Simulation summary

1. C6Ge3Sn in R3m: SG4 (remark: doubtful: it includes the strain energy of another functional's geometry) ΔHf 1.0 eV per atom
2. PbYbZn in P63mc: GAM (remark: doubtful: it includes the strain energy of another functional's geometry) ΔHf 0.0 eV per atom
3. Au5Ba2Sb3 in P-4m2: PBEsol ΔHf -0.4 eV per atom
4. Al3Cu2RhScZr2 in Amm2: r²SCAN ΔHf -0.6 eV per atom
5. ZnPS3 in R-3, sheet, 1 layer: rVV10 ΔHf -0.4 eV per atom
6. BrCl2LiMg in P21/m: PET-OMat-S (machine-learned potential) ΔHf -1.9 eV per atom
7. YCuAl in P-62m: optB88-vdW (remark: doubtful: it includes the strain energy of another functional's geometry) ΔHf -0.5 eV per atom
8. Co4Pt4NiRh5 in Pm: PBEsol ΔHf 0.1 eV per atom